Calculated properties

Task: estimate the DFT-PBEsol result for Ca4Cu3Ag3Ga2 [R-3m] (1 + 1 superlattice).
Answer: density of states N(E) averaged over approximately E_F ± 0.4 eV 0.497 states/eV per atom, VRH shear modulus G 26.79 GPa, Hill-averaged Young's modulus 70.80 GPa, elastic stiffness coefficient c11 111.6 GPa, elastic stiffness coefficient c12 49.45 GPa and elastic stiffness coefficient c13 43.66 GPa